Simulation summary

CuO2Rb3 in P21/c, gap: HSE06, wavelength: 589, thickness: 500 by r²SCAN with independent particles and HSE06's gap -> polarization-dependent absorption edge shift 0.06 eV, α(589 nm) 0.00 per μm, theoretical maximum solar cell efficiency for a film 500 nm thick 1.1 %, ε∞ (IPA) 3.13, V-number 19.3
Br2FLa2N in Ibam, gap: G0W0, wavelength: 589, thickness: 500 by r²SCAN with independent particles and G0W0's gap -> polarization-dependent absorption edge shift 0.22 eV, α(589 nm) 0.00 per μm, theoretical maximum solar cell efficiency for a film 500 nm thick 0.0 %, ε∞ (IPA) 4.14, V-number 33.6
Zn16Ga8PO16N7 in Pm, gap: own, wavelength: 589, thickness: 500 by r²SCAN with independent particles and B3LYP's gap -> polarization-dependent absorption edge shift 0.05 eV, α(589 nm) 0.00 per μm, theoretical maximum solar cell efficiency for a film 500 nm thick 12.3 %, ε∞ (IPA) 4.40
CsCuO in Cmcm, gap: HSE06, wavelength: 589, thickness: 500 by r²SCAN with independent particles and HSE06's gap -> polarization-dependent absorption edge shift 1.04 eV, α(589 nm) 0.00 per μm, theoretical maximum solar cell efficiency for a film 500 nm thick 12.6 %, ε∞ (IPA) 3.51
chalcopyrite MgSiAs2 in I-42d, gap: HSE06, wavelength: 589, thickness: 500 by r²SCAN with independent particles and HSE06's gap -> polarization-dependent absorption edge shift 0.23 eV, α(589 nm) 0.01 per μm, theoretical maximum solar cell efficiency for a film 500 nm thick 7.5 %, ε∞ (IPA) 8.60
InPSZn in R3m, gap: HSE06, wavelength: 589, thickness: 500 by r²SCAN with independent particles and HSE06's gap -> polarization-dependent absorption edge shift 0.41 eV, α(589 nm) 1.50 per μm, theoretical maximum solar cell efficiency for a film 500 nm thick 23.3 %, ε∞ (IPA) 6.95
InGa2Te3 in C2/m, gap: HSE06, wavelength: 589, thickness: 500 by r²SCAN with independent particles and HSE06's gap -> polarization-dependent absorption edge shift 0.49 eV, α(589 nm) 4.49 per μm, theoretical maximum solar cell efficiency for a film 500 nm thick 25.8 %, ε∞ (IPA) 8.97
ordered Hg0.25Zn0.75Te in Pmn21, gap: HSE06, wavelength: 589, thickness: 500 by r²SCAN with independent particles and HSE06's gap -> polarization-dependent absorption edge shift 0.14 eV, α(589 nm) 3.92 per μm, theoretical maximum solar cell efficiency for a film 500 nm thick 26.7 %, ε∞ (IPA) 8.03
Ca2MoO5 in C2, gap: HSE06, wavelength: 589, thickness: 500 by r²SCAN with independent particles and HSE06's gap -> polarization-dependent absorption edge shift 0.28 eV, α(589 nm) 0.00 per μm, theoretical maximum solar cell efficiency for a film 500 nm thick 0.0 %, ε∞ (IPA) 3.84, V-number 24.1
monoclinic wolframite NbO4Sc, gap: G0W0, wavelength: 589, thickness: 500 by r²SCAN with independent particles and G0W0's gap -> polarization-dependent absorption edge shift 0.14 eV, α(589 nm) 0.00 per μm, theoretical maximum solar cell efficiency for a film 500 nm thick 0.0 %, ε∞ (IPA) 4.51, V-number 34.7
CuHg2AlS4 in I-4, gap: HSE06, wavelength: 589, thickness: 500 by r²SCAN with independent particles and HSE06's gap -> polarization-dependent absorption edge shift 0.10 eV, α(589 nm) 6.76 per μm, theoretical maximum solar cell efficiency for a film 500 nm thick 32.5 %, ε∞ (IPA) 7.16
Cu16InAl15Se24S8 in P1, gap: own, wavelength: 589, thickness: 500 by r²SCAN with independent particles and B3LYP's gap -> polarization-dependent absorption edge shift 0.19 eV, α(589 nm) 0.00 per μm, theoretical maximum solar cell efficiency for a film 500 nm thick 10.5 %, ε∞ (IPA) 5.83